Calculated properties

[DFT (r2SCAN)] F at the Σ9 symmetric tilt grain boundary with [1-10] tilt axis and (221) habit plane in fcc Ir, substituting for Ir 1.6 Å from the boundary plane, one solute atom per 0.89 nm² (remark: this method missed its lab check): segregation energy ΔE_seg from a bulk Ir substitutional site (negative if bound) = -1.08 eV
[DFT-PBEsol] Ta at the Ir(111)/TiN(111) coincidence interface with Ti-terminated TiN, one solute atom per 1.02 nm², matched at 16:13 surface cells, rotated by 13.9°, TiN strained by 0.8% and 0.8% (remark: not checked against measurements; an idealized interface, with no sites tried inside the TiN): E_seg,min (from a bulk Ir substitutional site, negative if bound) = 0.13 eV